r²SCAN on r²SCAN+rVV10 geometries run on hydroxyl-terminated α-Al2O3(0001) at a bridging OH coverage of 15.3 nm⁻², O atom (bonded to W) of intact adsorbed WOF4, adsorbed at an areal density of 0.73/nm² (remark: less sure, as electrons probably drifted into a level that the hole pulls down) finished: Bader charge of O with the core hole (hole charge included) = -0.47 e, core-hole-induced increase in the adsorbate's Bader electron count (overestimates CT) = 0.29
r²SCAN+rVV10+SOC run on free-standing puckered GeSe ML with N at one Se site (remark: such values missed their lab check) finished: trap level Et − Ev (+1/0) = -0.34 eV, trap depth Ec − Et (+1/0) = 1.90 eV, CTL (+1/0) w.r.t. vacuum = -5.31 eV, trap level Et − Ev (0/-1) = 0.41 eV, trap depth Ec − Et (0/-1) = 1.16 eV, CTL (0/-1) w.r.t. vacuum = -4.56 eV
HSE06 hybrid DFT run on rutile SnO2 in P42/mnm, #136, interstitial Cu (Cu_i) diffusion, path: the lowest for long-range travel along one line, charge +2 (remark: not checked against measurements) finished: migration barrier Em = 0.29 eV, ΔVm (> 0 if the migration barrier rises under compression) = 0.9 Å3
LAK with a full core hole on r²SCAN geometries run on amorphous oxide of In and Ga in the atomic ratio 3:1, O atom (neighbours In at 2.04 Å (which has 6 O), In at 2.06 Å (5 O), In at 2.07 Å (3 O); 3.63 Å from the defect) at an O vacancy (charge 0; the missing O was bonded to 4 In; nearest metals In at 1.8 Å, In at 2.2 Å, In at 2.3 Å, In at 2.4 Å and Ga at 3.6 Å), smeared by 1 eV, energy axis anchored to the peak position measured for ZnO (remark: such values missed their lab check; a learned potential made the glass) finished: O K-edge onset energy (σ = 0.25 Mb) = 531.17 eV, spectral centroid Ec of the oxygen K-edge absorption in the range 528 to 548 eV = 538.42 eV, position of the 1st of 4 absorption peaks at the O K edge = 533.0 eV, energy position of oxygen K-edge XANES peak 2 of 4 = 534.5 eV, O K-edge XAS peak energy E_peak (3rd of 4) = 538.4 eV, position of the 4th of 4 absorption peaks at the O K edge = 543.2 eV
HSE06 ΔSCF on r²SCAN+rVV10 geometries run on clean MgO(100), C atom (bonded to 2 H, C and Zn; one of 2 alike) of intact adsorbed ZnEt2, adsorbed at an areal density of 0.71/nm² (remark: its lab check passed, but had no case like this) finished: EB(C 1s) (adsorbate-free surface E_vac = 0, calibrated to one experimental line) = 288.06 eV
transition-state theory on HSE06-D3(BJ)//r²SCAN+rVV10 run on Si(110):H, reaction SiCl4(g) + H* → SiCl3* + HCl(g) (exchange with a surface group; the two bonds swap partners) at a surface Si atom, surface cell area 1.25 nm² (remark: not checked against measurements; another reaction may be faster) finished: decadic logarithm of the rate per available site in 1/s, from the gas phase over the barrier, at 1 Torr and 400 °C = -15.1, decadic logarithm of the rate per available site in 1/s, from the gas phase over the barrier, at 1 Torr and 600 °C = -11.0, decadic logarithm of the rate per available site in 1/s, from the gas phase over the barrier, at 1 Torr and 800 °C = -8.4, decadic logarithm of the rate per available site in 1/s, from the gas phase over the barrier, at 1 Torr and 1000 °C = -6.6, log10 of the surface reaction rate constant in s⁻¹, starting from the adsorbed state, at 400 °C = -7.1, log10 of the surface reaction rate constant in s⁻¹, starting from the adsorbed state, at 600 °C = -2.5
r²SCAN+rVV10 run on β-Si3N4(10-10) slab with 6.8 HF adsorbed per nm² of its initially bare face, surface unit cell of 1.32 nm² (remark: a rebuilt layer, which a real surface needn't reach) finished: ⟨q_Bader⟩ before modification, surface N sites taking up 1 added H = -2.30 e, ⟨q_Bader⟩ after modification, surface N coordinated by 1 added H = -2.01 e, dbb(N–Si), mean over intact back bonds, before modification, surface N bonded to 1 added H = 1.642 angstrom, final mean length of surviving N–Si back bonds at surface N coordinated by 1 added H = 1.705 angstrom
PBEsol ΔSCF on r²SCAN+rVV10 geometries run on amorphous HfO2 with a surface OH density of 6.7 nm⁻², surface Hf atom (bonded to 7 O; 2.6 Å below the adsorbate-free surface's top heavy atom) beside intact adsorbed Hf(NMe2)4, adsorbed at an areal density of 0.84/nm² (remark: its lab check passed, but had no case like this; one small patch, and a learned potential made the glass; at best metastable, as a reacted form is lower; a bond of the surface opens; less sure for a transition metal in a compound) finished: Hf 4f7/2 binding energy shift relative to the substrate peak = 0.50 eV
rev-vdW-DF2 run on the reaction CHCHCCH* → C2H2* + CHC* on Si-terminated IrSi(011) (axes b < a < c) (remark: not checked against measurements) finished: reaction energy relative to isolated adsorbed species, without coadsorbate interactions = 0.89 eV
LAK on r²SCAN geometries run on hexagonal ZnO (P63mc) with Si substituting for 2.78% of the Zn atoms (1.2×10²¹ cm⁻³), periodic charge-neutral doping, pristine r2SCAN lattice constants, SOC not included (remark: not checked against measurements) finished: EF relative to the CB edge (undoped host, equal number of excess electrons, jellium countercharge) = 1.653 eV
ωB97M-V//ωB97X-D3(BJ) run on exchange reaction Si(CH3)4(g) + SiH2Cl2(g) → SiCl(CH3)3(g) + SiH2ClCH3(g) (remark: not checked against measurements) finished: Δ‡H at 298 K (singlet PES, referenced to separated reactants) = 217.7 kJ mol⁻¹
rev-vdW-DF2 run on nitrogen diffusion from below toward the W(110) surface, 5.3 N/nm² adlayer (3/cell), weakest-bound atom, 2.15–4.3 Å deep → subsurface ≤ 2.15 Å deep, most stable site of each range, rest on the surface (remark: not checked against measurements) finished: overall activation energy (no ZPE) = 1.21 eV, zero-point energy correction to the barrier = -0.02 eV, prefactor of the rate constant at 300 °C = 6.8e+12 s⁻¹
r2SCAN meta-GGA run on Sn_In-H complex near the amorphous Al2O3/bixbyite In2O3(001) interface, 0.9 Å away from interface 1, within the bixbyite In2O3 (remark: one site in one model; shallow levels aren't counted) finished: energetically favored defect charge across the full bandgap of bixbyite In2O3 = 2 e
RPBE//rev-vdW-DF2 run on reaction Rh(cod)(Cp)* + H* → Rh(cod)* + CpH* on Rh(111), cod: 1,5-cyclooctadiene (remark: the path may rise further; only an estimate, as no saddle converged) finished: Ea relative to separately adsorbed reactants = 0.88 eV
HSE06 hybrid DFT run on cubic Sc2O3 in Ia-3, #206, oxygen–scandium divacancy (V_O–V_Sc), ground-state configuration in each charge state (remark: not checked against measurements) finished: trap level Et − Ev (-2/-3) = 5.43 eV, pressure coefficient of the (-2/-3) charge transition level with respect to the valence band edge = 15 meV/GPa, pressure derivative of the (-2/-3) level depth below the conduction-band minimum = -7 meV/GPa
r2SCAN meta-GGA run on MoSi2 in I4/mmm, #139, unsupported (110) film with a thickness of 0.23 nm, made, number of atomic layers N = 1 (remark: not checked against measurements; magnetic here, unlike the bulk, perhaps spuriously) finished: formation energy per atom relative to the parent bulk crystal at 0 K = 1.711 eV atom⁻¹, excess energy per unit nominal surface area at 0 K = 2.32 J/m^2
r²SCAN ΔSCF on r²SCAN+rVV10 geometries run on pristine Ru(0001), W atom (in Cl3W; bonded to 3 Cl, and to 4 Ru of the surface) of the adsorbed product of the step WCl4* → WCl3* + Cl* (earlier: WCl5 dissociates at its bond to Cl), adsorbed at an areal density of 0.99/nm² (remark: its lab check passed, but had no case like this; its calibration, in a metal, may not carry over; the product may have lower forms; less sure for a transition metal in a compound) finished: binding energy of the W 4f7/2 photoemission line (zero at the Fermi level, calibrated using one measured line) = 32.02 eV
harmonic transition-state theory on RPBE//rev-vdW-DF2 run on the reaction CH3C(O)O* → CH3CO* + O* on Ir(211) finished: log10(kf/s⁻¹) at 200 °C = -4.4, log10(kf/s⁻¹) at 300 °C = -1.6, log10(kf/s⁻¹) at 400 °C = 0.4, log10(k_rev/s⁻¹) at 300 °C, per site at unit coverages = -1.6
DD-r²SCAN run on diamond (C), substitutional Tc impurity (Tc_C), ground-state configuration in each charge state finished: trap level Et − Ev (+1/0) = 1.41 eV, pressure coefficient of the (+1/0) charge transition level with respect to the valence band edge = -1 meV/GPa, pressure derivative of the (+1/0) level depth below the conduction-band minimum = 6 meV/GPa
r2SCAN meta-GGA run on amorphous In-Ga-Zn oxide (In:Ga:Zn = 1:1:4), Zn atom (bonded to 4 O; 3.54 Å from the defect) at an O vacancy (charge +2; the missing O was bonded to 2 In, 1 Ga and 1 Zn; nearest metals In at 1.9 Å, Zn at 2.0 Å, Ga at 2.4 Å, In at 2.6 Å and Zn at 3.2 Å) (remark: such values missed their lab check; a learned potential made the glass) finished: C_Q (e²qQ/h) of ⁶⁷Zn = -21.3 MHz, quadrupolar asymmetry = 0.51
ωB97M-V//PBE0-D3(BJ) run on gas-phase reaction Pb(OtBu)4 → Pb(OH)(OtBu)3 + Me2C=CH2 (remark: not checked against measurements) finished: enthalpy change of the reaction at 298 K = 74.7 kJ mol⁻¹, G(products) − G(reactants) at 298 K and 1 bar = 11 kJ mol⁻¹, G(products) − G(reactants) at 500 K and 1 bar = -35 kJ mol⁻¹, G(products) − G(reactants) at 700 K and 1 bar = -81 kJ mol⁻¹
HSE06 (partly with r²SCAN force constants) + T-matrix and Boltzmann transport run on 4H-SiC, O interstitial (O_i), 4H phase, 1 × 10^20 cm^-3 of defects with charge -2, ignoring phonon scattering by free carriers (remark: the same calculation in r2SCAN missed its lab check on dopants that give free carriers; the defect's scattering is probably a little low) finished: average phonon-defect scattering rate at 2 THz due to force-constant changes only = 0.18 ns⁻¹, average phonon-defect scattering rate at 3 THz due to force-constant changes only = 0.90 ns⁻¹, average phonon-defect scattering rate at 4 THz due to force-constant changes only = 2.7 ns⁻¹, average phonon-defect scattering rate at 6 THz due to force-constant changes only = 12 ns⁻¹, average phonon-defect scattering rate at 8 THz due to force-constant changes only = 47 ns⁻¹, average phonon-defect scattering rate at 12 THz due to force-constant changes only = 57 ns⁻¹
r²SCAN+rVV10 run on Si(001)-2x1:Cl, neutral Bi atom on Si's site, surface cell area 2.36 nm² finished: average bond length between Bi in the outermost atomic layer and its host neighbors = 2.76 angstrom, mean Bi–host bond distance with Bi in the 2nd atomic layer = 2.70 angstrom, mean length of the Bi atom's bonds to the host (in the third atomic layer (between the dimer rows)) = 2.66 Å, mean length of the Bi atom's bonds to the host (in the third atomic layer (under a dimer row)) = 2.65 Å, mean length of the Bi atom's bonds to the host (in the fourth atomic layer (between the dimer rows)) = 2.66 Å, mean length of the Bi atom's bonds to the host (in the fourth atomic layer (under a dimer row)) = 2.62 Å
r²SCAN on r²SCAN+rVV10 geometries run on gaseous tris(diethylamido)aluminium (Al(NEt2)3), C atom (bonded to 3 H and C; one of 6 alike), one molecule in free space finished: ground-state q_Bader(C) = -0.04 e, Bader charge of C with the core hole (hole charge included) = -1.10 e, max–min spread in initial-state C 1s chemical shifts among like atoms = 0.12 eV
LC-ωPBE-D3(BJ)/SMD//B3LYP-D4 run on reaction of the HF2⁻ anion with Si(NH2)3–CH2SiH3 (model compound for SiCN) that cleaves the Si–C linkage in water, 3 extra explicit H2O, [etchant] = 1 M, associative pathway (remark: this method missed its lab check) finished: G_rel of the product complex (25 °C, reference: infinitely separated reactants) = -98.7 kJ mol⁻¹
rev-vdW-DF2 run on SiBr2Cl2 adspecies on the Si termination of TaSi2(10-12) finished: ΔZPE_ads = 0.02 eV, adsorbate net charge from Bader charge analysis = -0.04 e, adsorption-induced work function change at a coverage of one adsorbate per 1.53 nm² = -0.09 eV, highest harmonic wavenumber of the adsorbate = 580 cm⁻¹
r2SCAN meta-GGA run on P42/nmc-phase ZrO2 with 3.12% O-site vacancies left uncompensated, Zr32O62 cell, energetically most favorable orientation of this phase when held to the polar phase's (001) plane at 0% equibiaxial strain (remark: not checked against measurements) finished: computed Eg (counting any defect levels) = 1.36 eV
harmonic transition-state theory on RPBE//rev-vdW-DF2 run on CH3N(CH)CH2* → CH3NCH* + CH2* on Al/Ir-terminated IrAl(110) finished: log10(kf/s⁻¹) at 200 °C = -0.7, log10(kf/s⁻¹) at 300 °C = 1.6, log10(kf/s⁻¹) at 400 °C = 3.3, log10(k_rev/s⁻¹) at 300 °C, per site at unit coverages = 4.4
PBE0-D3(BJ)//ωB97X-D3(BJ) run on removal of OH from gaseous V(OH)3 to leave V(OH)2 (remark: not checked against measurements) finished: 0 K bond dissociation energy = 3.83 eV
ωB97M-V/SMD//B3LYP-D4 run on second intermediate in the aqueous cleavage of the Si-Si bond of Si(OH)3-SiH2OH (a cluster model of silicon) by water, 3 further explicit waters, in pure water, associative path; at this point: adduct finished: WBI(Si–Si_leaving) = 0.86, IAO charge on the central Si atom = 1.48 e, leaving Si atom charge (IAO) = 0.75 e
PBE0-D3(BJ)/SMD//B3LYP-D4 run on aqueous cleavage of the Si-Si bond of SiH2-SiH2 in the ring SiH2(SiH2)3 (a cluster model of amorphous silicon) by water, direct mechanism in pure water, no adduct, 3 extra explicit H2O (remark: this method missed its lab check) finished: Gibbs free energy of association of the separated reactants into the reactant complex at 25 °C = 24.1 kJ mol⁻¹, free energy of the first transition state (Si–O bond formation, Si–Si bond breaking and hydrogen transfer) with respect to the isolated reactants at 25 °C = 93.7 kJ mol⁻¹, Gibbs free energy change from the separated reactants to the bond-cleaved intermediate bearing a new group on the central atom at 25 °C = 56.5 kJ mol⁻¹, relative Gibbs energy of TS2 (2 H transfers, 25 °C, separated reactants = 0) = 54.8 kJ mol⁻¹, G_rel of the product complex (25 °C, reference: infinitely separated reactants) = -78.7 kJ mol⁻¹
PBE0-D3(BJ) run on gaseous InCl3(OH2) finished: dipole moment μ = 4.02 D, energy of the highest occupied molecular orbital = -8.99 eV, computed HOMO–LUMO gap = 6.83 eV, zero-point vibrational correction = 74.2 kJ mol⁻¹, standard molar entropy S°_m(298 K) = 404 J/(mol K), harmonic wavenumber of the most intense infrared absorption = 489 cm⁻¹